{"compound": "AcHO2", "space_group": "P21", "method": "SevenNet-l3i5 (machine-learned potential)", "remark": "doubtful", "frequency of the lowest Γ-point optical mode (negative values denote imaginary frequencies) [cm^-1]": 86.77}
{"compound": "Ba2SrPb2Nb4O15", "space_group": "P3m1", "method": "PBEsol", "atomic volume [A^3/atom]": 13.7}
{"compound": "defect wurtzite HC2N3(1 1 0) surface", "system": "d_slab = 3.9 Å", "method": "PBEsol", "ionization energy [eV]": 6.44}
{"compound": "Pb3TeO4I2(0 1 0) surface", "space_group": "Amm2", "system": "d_slab = 11.4 Å", "method": "r2SCAN", "ionization energy [eV]": 6.62}